First-principles data

Task: estimate the binary-encounter-Bethe (BEB) theory on G0W0 levels//ωB97X-D3(BJ) result for gaseous WCl (name: tungsten monochloride) (remark: not checked against measurements).
Answer: total electron ionization cross section at 70 eV 10.6 Å², total electron ionization cross section at 100 eV 9.91 Å², total electron ionization cross section at 200 eV 7.52 Å², total electron ionization cross section at 500 eV 4.28 Å² and total electron ionization cross section at 1000 eV 2.56 Å²